crystal, symmetry, case, method, remark, result
an isolated pair of neutral Mo and Lu atoms, -, "lowest electronic state found, relative to the separate atoms", scalar-relativistic MP2, not checked against measurements, interaction energy (0.4 Å apart) 6850.5 eV; interaction energy (0.45 Å apart) 4805.1 eV; interaction energy (0.5 Å apart) 3381.4 eV; interaction energy (0.6 Å apart) 1757.5 eV; interaction energy (0.7 Å apart) 990.2 eV; interaction energy (0.8 Å apart) 580.6 eV
amorphous InZnO_x (In/Zn = 1/5), -, "O atom (of a hydroxyl; neighbours Zn at 1.95 Å (which has 4 O), In at 2.23 Å (5 O); H at 0.996 Å; 1.0 Å from the defect) at interstitial H (charge -1; as a hydroxyl; nearest metals Zn at 2.4 Å, Zn at 2.5 Å, In at 2.6 Å, Zn at 2.7 Å and In at 2.9 Å)", HSE06 ΔSCF on r2SCAN geometries, "a learned potential made the glass; it may ionize in a larger cell; metals trap two of the electrons, and in HSE06 such forms are almost never as stable as charge +1; without the cell's charged background, about 0.2 eV higher per unit of positive charge", core-level O 1s binding-energy shift (relative to its element's mean in the defect-free film) 0.09 eV
CH3CH2CH3 on the Si/Ti-terminated C54 TiSi2(131) surface (a < b < c setting), -, -, optB88-vdW//rev-vdW-DF2, the same calculation in rev-vdW-DF2 missed its lab check on binding energies, harmonic free energy of adsorption at 10 Pa (200 °C) 0.42 eV; harmonic free energy of adsorption at 10 Pa (300 °C) 0.64 eV; harmonic free energy of adsorption at 10 Pa (400 °C) 0.87 eV
isolated system of one neutral gallium atom and one neutral iodine atom, -, "lowest state found, E_int/V_nn, with V_nn the nuclear repulsion energy", scalar-relativistic r2SCAN, not checked against measurements, screening function (0.7 Å apart) 0.0232; screening function (0.8 Å apart) 0.0161; screening function (0.9 Å apart) 0.0111; screening function (1 Å apart) 0.00761; screening function (1.1 Å apart) 0.00532; screening function (1.2 Å apart) 0.00377
gaseous InCl2(OH)⁺, -, "doublet, cation of: dichloro(hydroxo)indium", ωB97X-D3(BJ), -, In-Cl distance (center to ligand) 2.216 Å; In-O distance 2.327 Å; Cl-In-Cl angle 164 degrees; Cl-In-O angle 98 degrees
perovskite SrTiO3 with 1 Zr for Ti in 4 formula units, -, "(001) film at +3% biaxial strain, space group P1", r2SCAN+rVV10, not checked against measurements; for one orientation of the dopants; its symmetry isn't settled, mean bond length of Sr 2.754 Å; shortest bond of Sr 2.578 Å; effective coordination number of Sr 10.2; largest displacement of Sr from its ideal site 0.18 Å; mean bond length of Zr 2.077 Å; shortest bond of Zr 2.047 Å
a-InGaZnO4, -, "11 O atoms (those within 4 Å of the defect) at an O vacancy (charge 0; the missing O was bonded to 2 In, 1 Ga and 1 Zn; nearest metals In at 2.0 Å, In at 2.1 Å, Ga at 2.4 Å, Zn at 2.4 Å and In at 3.2 Å)", r²SCAN, not checked against measurements; a learned potential made the glass, mean initial-state O 1s binding-energy shift (relative to the same atoms without the defect) 0.05 eV
zinc-blende InP, F-43m, "interstitial F, charge -1, no free-carrier scattering", r2SCAN + T-matrix and Boltzmann transport, this method missed its lab check on dopants that give free carriers; the defect's scattering is probably a little low, lattice thermal conductivity at 300 K (1e17 defects/cm³) 64.1 W/(m K); lattice thermal conductivity at 300 K (1e18 defects/cm³) 63.4 W/(m K); lattice thermal conductivity at 300 K (1e19 defects/cm³) 57.3 W/(m K); lattice thermal conductivity at 300 K (1e20 defects/cm³) 35.1 W/(m K); lattice thermal conductivity at 300 K (1e21 defects/cm³) 15.0 W/(m K)
"zinc-blende ZnS(110), with one H2S for each top Zn, a third of them split into SH and H", -, "etch step *Zn + *SH + HBr(g) → *Zn-Br + H2S(g) (HBr turning SH into H2S), 1.22 nm² cell", r2SCAN+rVV10, the reference surface relaxed to a lower form; the saddle covers only part of the step, Bader charge of the reacting S atom at the transition state -0.23 e; Bader charge of the reacting Br atom at the transition state -0.64 e; Bader charge of the reacting H atom at the transition state 0.16 e
"a 6-atom Al cluster on Si(111), with one H on each top Si atom", -, lowest flat-lying form, r2SCAN+rVV10, "a lower flat form between the capping groups may have been missed; the flat form may be barely stable, or a saddle", shortest Al-Al distance within the cluster 2.56 Å; shortest distance to a surface H atom 2.20 Å; net Bader charge on the cluster 0.28 e; net Hirshfeld spin moment on the cluster 0.0 μB; adhesion energy against the free cluster frozen in this shape (positive if bound) 0.70 eV
gas-phase electron-impact dissociative ionization NiF + e⁻ → F⁺ + Ni + 2e⁻, -, -, PBE0-D3(BJ)//ωB97X-D3(BJ), not checked against measurements, thermochemical threshold energy at 0 K 21.58 eV
amorphous indium-magnesium oxide with a cation ratio of In:Mg = 5:1, -, -, HSE06, "a learned potential made the glass; not checked against measurements; this method's gaps are too narrow, to judge by measurements on In-Ga-Zn oxides; larger cells give narrower gaps", calculated gap with tail states 2.15 eV
parallel bilayer MoSe2 on the sliding pathway with initial state AbA BcB and final state AbA CaC, -, "biaxial strain ε = -1%, site order: bottom to top, uppercase = anion", optB86b-vdW, the same calculation in r2SCAN+rVV10 missed its lab check; sensitive to the choice of valence shells, width of a shear domain wall (Frenkel-Kontorova model) 3.97 nm
an isolated pair of neutral N and In atoms, -, "lowest electronic state found, relative to the separate atoms", scalar-relativistic CCSD(T), not checked against measurements, interaction energy (1.6 Å apart) 1.097 eV; interaction energy (1.8 Å apart) -0.788 eV; interaction energy (2 Å apart) -1.452 eV
a free-standing (110) film of 10 cation layers cut from rock salt (Fm-3m) AlN, -, bare, HSE06 on r2SCAN+rVV10 geometries, this method missed its lab check; the k-mesh can miss a band edge, "ionisation energy (from the bulk band edge, mean of both faces) 5.81 eV"
B1 MgO, -, Co-for-Mg substitution (CoMg), r2SCAN with HSE06 band edges, such peaks were too low in GaN; this method missed its lab check on levels, emission peak if radiative (hole capture at charge -1) 3.70 eV
"initially bare TiN(100), after replacing 8.4 N per nm² by 2 O each", -, "removal of one surface atom as NO(g), 0.71 nm² cell", r2SCAN+rVV10, "not checked against measurements; a rebuilt layer, which a real surface needn't reach; an upper bound", "removal energy (at the easiest site found, with any ligands taken from the surface) 10.26 eV"
SiC, No. 186, "cubic stacking inclusion, four layers thick, on (0001), two-interface total", LDA on r2SCAN geometries, not checked against measurements, fault energy -49.0 mJ/m²
the aqueous equilibrium [CuF2(H2O)4] + F⁻ ⇌ [CuF3(H2O)]⁻ + 3 H2O, -, -, PBE0-D3(BJ)/SMD//B3LYP-D4 with no outer waters, the same calculation in ωB97M-V/SMD missed its lab check; the method's mean absolute error on like measurements is 8.8 log units, log10 of the binding constant at 25 °C 12.3
oxygen vacancy (V_O) in amorphous indium gallium zinc oxide with In:Ga:Zn = 2:1:2, -, "161-atom cell, configuration 7", DD-PBE0 + transition-state theory with r2SCAN prefactors, a learned potential made the glass; not checked against measurements; the highest saddle's energy is only estimated, "log10 of the defect's diffusivity in cm²/s (at 100 °C, Fermi level at the conduction band minimum, with trapping at charge 0) -24.1; log10 of the defect's diffusivity in cm²/s (at 200 °C, Fermi level at the conduction band minimum, with trapping at charge 0) -18.9; log10 of the defect's diffusivity in cm²/s (at 300 °C, Fermi level at the conduction band minimum, with trapping at charge 0) -15.6; log10 of the defect's diffusivity in cm²/s (at 400 °C, Fermi level at the conduction band minimum, with trapping at charge 0) -13.2"
amorphous InGaO_x (In/Ga = 3/1), -, "O atom (of a hydroxyl; neighbours In at 2.13 Å (which has 6 O), In at 2.27 Å (6 O), In at 2.30 Å (6 O); H at 1.003 Å; 1.0 Å from the defect) at interstitial H (charge +1; as a hydroxyl; nearest metals In at 2.5 Å, In at 2.7 Å, In at 2.7 Å, In at 2.9 Å and In at 3.0 Å), convolved with a 1 eV broadening function, energies calibrated on the observed peak of ZnO", r2SCAN with half a core hole, not checked against measurements; a learned potential made the glass; includes a lasting rearrangement of the glass, peak cross-section of the O K-edge absorption (1st of 2 peaks) 0.89 Mb; peak cross-section of the O K-edge absorption (2nd of 2 peaks) 1.62 Mb
Si2N2O (amorphous), -, "reaction Si-N + H2O → Si-OH + H-N of one molecule with one Si-N bond, for one representative 1.75 Å Si–N bond, attacked Si coordinated by 4 N, leaving N by 3 Si, at 109° and 121° to the breaking bond", r2SCAN+rVV10, "barely checked against measurements; a learned potential made the glass; probably about 0.2 eV too low, to judge by coupled cluster on molecules; the attacked bond doesn't fully break", transition-state energy (relative to the free gas and the empty glass) 2.06 eV; activation barrier (from the molecule's lowest state beside the bond) 2.44 eV
isolated system of one neutral krypton atom and one neutral xenon atom, -, "lowest-energy state found, zero impact parameter, as a function of c.m. collision energy", scalar-relativistic PBE0, the same calculation in r2SCAN missed its lab check on noble gases' repulsion below 80 eV, distance of closest approach (at 1 eV) 2.831 Å; distance of closest approach (at 3 eV) 2.477 Å; distance of closest approach (at 10 eV) 2.063 Å; distance of closest approach (at 30 eV) 1.667 Å; distance of closest approach (at 100 eV) 1.273 Å; distance of closest approach (at 300 eV) 0.961 Å
a-HfO2 with 6.7 F/nm², -, "reaction Hf(hfac)3* + F* → Hf vacancy + HfF(hfac)3(g) at a top Hf atom (originally bonded to 5 F and 1 O), 1.19 nm² slab cell", r2SCAN+rVV10, "not checked against measurements; a state may be metastable; crowded by its periodic images; one patch of a glass that a learned potential made; the surface is metastable, as it has a lower form", desorption energy of the etch product 4.51 eV